HSE06-D3(BJ)//r2SCAN+rVV10 with a ωB97M-V cluster correction gives the etch step (*N)2(*NH)Si(OH) + HF(g) → (*N)2(*NH)SiF + H2O(g) (HF replacing OH, with a neighbouring group of the surface as the proton's relay) on β-Si3N4(0001) with 6.0 OH and 6.0 NH per nm² (1.50 nm² cell) (remark: r2SCAN+rVV10 missed its lab check on barriers; a higher saddle may lie on the way; the saddle covers only a later part of the step; the saddle covers only part of the step; the surface is metastable, as it has a lower form) a reverse barrier (from the adsorbed products) of 2.16 eV.
LAK on r2SCAN geometries predicts that the 24 In atoms in underdense amorphous InGaZnO4 of density 5.53 g/cm³ (non-defective cell, melt-quench realization 4) (remark: such values missed their lab check, which had only other elements; a learned potential made the glass) has a mean size of the quadrupole coupling C_Q of ¹¹⁵In (over all) of 224 MHz, a mean size of the quadrupole coupling C_Q of ¹¹⁵In (over the 16 bonded to 5 O) of 231 MHz and a mean size of the quadrupole coupling C_Q of ¹¹⁵In (over the 8 bonded to 6 O) of 209 MHz.